low-density amorphous InGaZnO₄ (5.53 g/cm³), O vacancy (charge +1; the missing O was bonded to 2 Ga and 2 Zn; nearest metals Zn at 1.8 Å, Ga at 2.1 Å, Ga at 2.4 Å, Zn at 2.6 Å and Ga at 3.1 Å) / HSE06 on r2SCAN geometries (remark: not checked against measurements; a learned potential made the glass; this form is never the stable one in HSE06) / standard deviation of the whole ESR pattern from In, Ga and H hyperfine splittings: 58.6 mT / standard deviation of the whole ESR pattern from In, Ga and H hyperfine splittings (without the nucleus that adds most): 2.4 mT / participation ratio of the spin (as a share of a cell of about 170 atoms): 0.037
amorphous Al2O3 with 7.2 OH per nm², surface Al atom (bonded to 5 O, and to F of the adsorbate; 3.5 Å below the adsorbate-free surface's top heavy atom) beside reacted XeF2 (split into Xe (with no bond to the surface) and 2 × F (on Al)), coverage 0.90 per nm² / HSE06 ΔSCF on r2SCAN+rVV10 geometries (remark: its lab check passed, but had no case like this; one small patch, and a learned potential made the glass; the surface is metastable, as it has a lower form; its calibration, in a metal, may not carry over; other products may be lower) / core-level Al 2p3/2 binding energy (from the vacuum level of the adsorbate-free surface, calibrated to one measured line): 79.10 eV
amorphous In-Ga-Zn oxide (In:Ga:Zn = 10:1:1), O atom (bonded to 2 In and 1 Ga at 1.85 to 2.15 Å), defect-free, quenched sample 4 / LAK on r2SCAN geometries (remark: such values missed their lab check; a learned potential made the glass) / quadrupole coupling C_Q of ¹⁷O: 4.17 MHz
polar o-ZrO₂ with 6.25% of the cations replaced by Ni and 3.12% of the O sites left vacant as compensation, zero external stress, one Zr₃₀Ni₂O₆₂ SQS supercell, one domain, index 1 for the long axis and 3 for the polar axis, pointing along P relative to fluorite / HSE (remark: not checked against measurements) / elastic constant C44: 72 GPa / elastic constant C55: 62 GPa / elastic constant C66: 88 GPa
the intermediate in the aqueous cleavage of the Ti-N bond of Ti(OH)3-NH2 (a cluster model of the oxidised surface of a nitride of Ti) by HF, 3 further explicit waters, etchant at 1 mol/L, a path on which the metal first binds the new group; at this point: with the bond whole and a new group other than water on the metal / B3LYP-D4/C-PCM / Ti-N distance (bond to the leaving group): 2.185 Å / Ti-F distance (new bond): 1.870 Å / angle between the new bond and the bond to the leaving group: 85 degrees
alpha-quartz silica, P_Si-Ge_Si complex, charge 0, spin 1/2, about C1 symmetry, nucleus: Si with 4 O at 1.60 to 1.62 Å, 3.15 Å from the atom with the most spin / PBEsol on HSE06 geometries (remark: this charge is never the stable one) / net spin on the atom (in its Voronoi cell): 0.006 electrons
c-silicon, Osᵢ defect, charge: -1 e, spin state: S = 1/2, approximate point group: -42m (D_2d) / PBEsol on HSE06 geometries / net spin on all the Os atoms: 0.25 electrons / net spin on all the Si atoms: 0.75 electrons
O at the asymmetric 52.2° grain boundary (3 4̄ 0)/(2 1̄1 10) (Σ75) in fcc Ir, most stable arrangement found, 1.8 solute atoms per nm² / PBEsol + Landauer transport (remark: the same calculation in r2SCAN missed its lab check on pure metals' clean boundaries; the solute changed the boundary's structure) / specific resistance added to the clean boundary's: 0.064 fΩ m² / specific resistance: 0.637 fΩ m² / mean electron reflection probability (incident from the (3 -4 0) grain): 56.9 % / mean electron reflection probability (incident from the (2 -11 10) grain): 56.2 % / Landauer conductance per area: 0.8883 ×10¹⁵ S/m²
fluorinated monoclinic HfO2(-111), with 18.3 F per nm², one impact of a neutral 25 eV F atom, incident along the normal, on a line that passes 1.14 Å from F 1.0 Å above the top and 1.30 Å from Hf 0.5 Å below the top, slab at 0 K, depths below the host's highest atom, negative above it / r2SCAN molecular dynamics (remark: one trajectory, not a mean) / distance from the projectile to its nearest atom (at 26.7 fs): 1.61 Å / distance from the projectile to its nearest atom (at 32.2 fs): 1.75 Å / distance from the projectile to its nearest atom (at 39.6 fs): 1.35 Å / distance from the projectile to its nearest atom (at 93.7 fs): 2.05 Å / distance from the projectile to its nearest atom (at 177.8 fs): 1.97 Å / distance from the projectile to its nearest atom (at 239.6 fs): 2.08 Å
Ta adatom on free-standing single-layer 1H-MoS₂ with a 21.8° tilt boundary of 5- and 7-fold rings containing S-S bonds, most stable binding configuration / r2SCAN+rVV10 / distance from the sheet's mid-plane: 0.00 Å / Bader charge of Ta: 1.66 e / Hirshfeld moment of Ta: 0.00 μB / net spin moment: 1 μB / shortest Ta-S distance: 2.37 Å / shortest Ta-Mo distance: 2.58 Å
MoNI₂(a) + H(a) → MoNI(a) + HI(a) step on a β-Mo₂N(001) slab with both Mo and N in the terminating layer / rev-vdW-DF2 (remark: this method puts whole depositions too far uphill) / reaction energy (each species adsorbed separately): 1.79 eV
CH₂CO* → CH₂C* + O* on Co(0001) / harmonic transition-state theory on optB88-vdW//rev-vdW-DF2 (remark: the same calculation in rev-vdW-DF2 missed its lab check on barriers) / log10 of the forward rate constant in s⁻¹ (200 °C): 4.6 / log10 of the forward rate constant in s⁻¹ (300 °C): 6.1 / log10 of the forward rate constant in s⁻¹ (400 °C): 7.1 / log10 of the backward rate constant in s⁻¹ (300 °C, per site at unit coverages): -0.5 / log10 of the reaction probability per collision from the gas (300 °C): -0.3
free pair of neutral chromium and platinum atoms, ΔE = E_pair − ΣE_atom, lowest electronic state identified / scalar-relativistic LDA (remark: not checked against measurements; lacks spin-orbit coupling, which matters here) / interaction energy (1 Å apart): 140.9 eV / interaction energy (1.1 Å apart): 84.26 eV / interaction energy (1.2 Å apart): 50.09 eV / interaction energy (1.3 Å apart): 28.87 eV / interaction energy (1.4 Å apart): 15.90 eV / interaction energy (1.5 Å apart): 7.877 eV
α-gallium nitride, N_Ga defect, charge -1, spin 1/2, about Cs symmetry, nucleus: N with 2 N at 1.46 Å, part of the defect and with the most spin / DD-PBE0 on HSE06 geometries / isotropic ¹⁴N hyperfine coupling a: 41.6 MHz / axial ¹⁴N hyperfine coupling b (A∥ = a + 2b): 39.6 MHz / quadrupole coupling eQVzz/h of ¹⁴N: 4.54 MHz / net spin on the atom (in its Voronoi cell): 0.674 electrons
bcc molybdenum, diffusion of the Ti_Mo-V_Mo complex, path: the lowest for long-range travel / GGA-PBEsol (remark: a rival form or path lies close; this method missed its lab check) / migration volume (positive if pressure raises the barrier): 0.3 Å³ / slope of the migration barrier with tensile biaxial strain in the (110) plane (minimum over orientations): -55 meV/% / slope of the migration barrier with tensile biaxial strain in the (110) plane (maximum over orientations): 40 meV/% / slope of the migration barrier with tensile strain under uniaxial stress along [100] (minimum over orientations): -5 meV/% / slope of the migration barrier with tensile strain under uniaxial stress along [100] (maximum over orientations): 1 meV/%
initially bare RuAl(110), after adsorbing 1.0 N per nm², 1.00 nm² cell / r2SCAN+rVV10 (remark: r2SCAN+rVV10's magnetism here may be an artefact; this method missed its lab check on level shifts) / work function: 4.94 eV / change in work function from the unmodified surface: 0.11 eV
gas-phase dissociative ionization e⁻ + SiH2(iBu) → SiH(iBu)⁺ + H + 2 e⁻ / r2SCAN-D4//ωB97X-D3(BJ) (remark: not checked against measurements) / thermochemical threshold energy at 0 K: 10.60 eV
the reaction CH3NHCCH2* → CH2CNHCH2* + H* on Ru(0001) / harmonic transition-state theory on optB88-vdW//rev-vdW-DF2 (remark: the same calculation in rev-vdW-DF2 missed its lab check on barriers) / log10 of the forward rate constant in s⁻¹ (200 °C): 5.7 / log10 of the forward rate constant in s⁻¹ (300 °C): 6.9 / log10 of the forward rate constant in s⁻¹ (400 °C): 7.7 / log10 of the backward rate constant in s⁻¹ (300 °C, per site at unit coverages): 5.1
gaseous HfOBr2⁻, doublet, anion of: dibromooxohafnium / ωB97X-D3(BJ) / harmonic wavenumber (mode 1 of 6 in ascending order): 34 cm-1 / harmonic wavenumber (mode 2 of 6 in ascending order): 66 cm-1 / harmonic wavenumber (mode 3 of 6 in ascending order): 157 cm-1 / harmonic wavenumber (mode 4 of 6 in ascending order): 197 cm-1 / harmonic wavenumber (mode 5 of 6 in ascending order): 242 cm-1 / harmonic wavenumber (mode 6 of 6 in ascending order): 898 cm-1
gas-phase dissociative ionization e⁻ + tBuI → CH3CICH3⁺ + CH3 + 2 e⁻, parent molecule: tert-butyl iodide / r2SCAN-D4//ωB97X-D3(BJ) / thermochemical threshold energy at 0 K: 10.43 eV
SiI₂ on the Si-terminated (110) surface of Mo₃Si / detailed balance with unit sticking on optB88-vdW//rev-vdW-DF2 (remark: the same calculation in rev-vdW-DF2 missed its lab check on binding energies; some starts fell apart, so it may be short-lived) / log10 of the desorption rate constant in s⁻¹ (200 °C): -12.9 / log10 of the desorption rate constant in s⁻¹ (300 °C): -7.7 / log10 of the desorption rate constant in s⁻¹ (400 °C): -4.1
free pair of neutral aluminum and arsenic atoms, lowest-lying state found, unrestricted orbitals / scalar-relativistic r2SCAN / expectation value of S² (0.2 Å apart): 2.00 / expectation value of S² (0.25 Å apart): 2.00 / expectation value of S² (0.3 Å apart): 2.00 / expectation value of S² (0.35 Å apart): 2.00 / expectation value of S² (0.4 Å apart): 0.00 / expectation value of S² (0.45 Å apart): 0.00
molybdenum disulphide (MoS₂) in P6₃/mmc, 2H structure, tensile strain applied along [21̄1̄0], other strain components free to relax / HSE06 on r2SCAN+rVV10 geometries (remark: the structure may change to another form before the highest stress; on a coarse k-mesh that may miss the band edges) / band gap (at r2SCAN+rVV10's highest stress): 0.46 eV
an isolated pair of neutral Al and Fe atoms, lowest electronic state found, relative to the separate atoms / scalar-relativistic LDA (remark: not checked against measurements) / interaction energy (1 Å apart): 52.61 eV / interaction energy (1.1 Å apart): 32.00 eV / interaction energy (1.2 Å apart): 19.62 eV / interaction energy (1.3 Å apart): 11.82 eV / interaction energy (1.4 Å apart): 7.164 eV / interaction energy (1.5 Å apart): 3.604 eV
β-silicon nitride, V_Si defect, lowest formation energy configuration for each q / DD-r2SCAN (remark: the supercell may bias an open shell's anisotropy; not checked against measurements) / lowest principal value of the elastic dipole (positive if it expands the crystal) (charge -1, Fermi level at the valence band top): -10.6 eV / middle principal value of the elastic dipole (positive if it expands the crystal) (charge -1, Fermi level at the valence band top): 0.7 eV / highest principal value of the elastic dipole (positive if it expands the crystal) (charge -1, Fermi level at the valence band top): 3.6 eV
diffusion of the Al vacancy along the metastable form of the Σ5 (310)[001] symmetric tilt grain boundary in θ-CuAl2 / RPBE (remark: not checked against measurements; metastable, as the host can rebuild around the defect) / segregation energy from the same defect in bulk CuAl2 (negative if bound): -0.93 eV
SiO2 on Si(111) (model 2), mean line of the regular Si atoms inside the amorphous SiO2 in a stack / PBEsol ΔSCF on HSE06 geometries (remark: one small model of the interface; the frozen core made Si's shifts 12% too large in test molecules; includes this model's interface dipole) / core-level Si 2p binding-energy shift (relative to the mean line inside the Si): 3.75 eV
amorphous TiO₂ with 4.1 OH/nm², HfCl4 adsorbed on a full inhibitor layer of 3-hexyne (bound by hexyne + H* → C6H11*; 2.7 per nm²), less one molecule per cell,, 1.46 nm² supercell / transition-state theory on r2SCAN+rVV10 (remark: not checked against measurements; one patch of a glass that a learned potential made; with estimated vibrations) / Arrhenius activation energy of molecular desorption (250 °C): 2.26 eV / log10 of the prefactor of molecular desorption in s⁻¹ (250 °C): 16.8 / log10 of the rate constant of molecular desorption in s⁻¹ (150 °C): -10.1 / log10 of the rate constant of molecular desorption in s⁻¹ (250 °C): -4.9 / log10 of the rate constant of molecular desorption in s⁻¹ (350 °C): -1.4
wurtzite AlN co-doped with Zn (16.7% of cation sites) and Zr (16.7% of cation sites), (0001) film, in-plane biaxial strain +2%, a single quasi-random Al₃₂Zn₈Zr₈N₄₈ configuration / r2SCAN+rVV10 (remark: not checked against measurements) / longitudinal sound speed along c at open circuit: 8.16 km/s
H* on clean rutile SnO₂(110), adsorbate loading of 0.78 per nm² / r2SCAN+rVV10 (remark: a self-trapped state could be lower; the gap nearly closes, so it's sensitive to the cell and method) / net Bader charge on the adsorbate: 0.62 e / vacuum level shift on adsorption: -0.88 eV / magnitude of the adsorbate's Hirshfeld spin moment: 0.00 μB
nickel monoaluminide (NiAl) in Pm3̄m, ruthenium diffusion via vacancies, Ni-site substitutional–vacancy pair, vacancy also on the Ni site / PBEsol on r2SCAN geometries (remark: the same calculation in r2SCAN missed its lab check) / activation energy of diffusion at a fixed vacancy concentration: 3.39 eV
the reaction CFCO* → CF* + CO* on Rh(211) / optB88-vdW//rev-vdW-DF2 (remark: the same calculation in rev-vdW-DF2 missed its lab check) / activation barrier from the adsorbed reactant: 0.70 eV